Computed values

Formula; Case; Method; Remark; Adsorption energy (negative if bound) [eV]
O3 on the dehydroxylated, siloxane-bridged α-quartz SiO2(0001) surface; coverage 0.70 per nm², intact; rev-vdW-DF2//r2SCAN+rVV10; not checked against measurements; -0.18